Calculated properties

We ran B3LYP-D4/C-PCM with 12 explicit outer waters on [Ag(C3H3N2)2]⁻(aq) (linear, singlet, ligand bound by 2 ring N; ligand, in any protonation state: pyrazole) and found that its average Ag–N(ring) bond length is 2.082 Å, its number of hydrogen bonds accepted from the solute by outer-shell water molecules is 0.00 and its number of HOH···solute hydrogen bonds from the outer waters is 6.